crystal  symmetry  case  measured  functional  remark  result
ScIr4In4  R-3m  -  -  r²SCAN  -  crystallographic density D_x 12.92 g/cm^3; E_hull (compound itself excluded from the hull) 42 meV per atom; E_coh 5.11 eV/atom; density of states at the Fermi energy 0.51 per eV per atom
CsTeF₅  No. 62  -  -  DD-r²SCANH with spin-orbit coupling  -  calculated VBM–CBM gap 9.22 eV
L10 FeNi  No. 123  -  FeNi (tetrataenite, P4/mmm): density 8.28 g/cm³  r²SCAN  -  crystallographic density D_x 8.52 g/cm^3; E_hull (compound itself excluded from the hull) -8 meV per atom; E_coh 4.76 eV/atom; density of states at the Fermi energy 0.61 per eV per atom
LaMgNi₄(100) surface  No. 216  another cut, no spin  -  GGA-PBE  -  γ_surf 1.39 J m-2
AlP grown at 1000 °C (anion share 1) with Zn at a doping level of 10^18.5 cm⁻³  -  -  -  VASP (PBEsol with hybrid band edges)  an upper limit  log₁₀(p/cm⁻³) 0.0000
c-BN:Be ([Be] = 10^19.3 cm⁻³, growth temperature 1700 °C, anion share 1)  -  -  -  Ours   (r²SCAN)  in holes, at the solubility limit  log₁₀ of the upper limit on doping in cm⁻³ 19.56
SrNi₁₂B₆(101̄1) surface  No. 166  no spin  -  r²SCAN  -  γ_surf 2.11 J m-2
TbAlCH  R-3m  -  -  r²SCAN  4f moments left out  net magnetic moment μ 0.00 Bohr magnetons per atom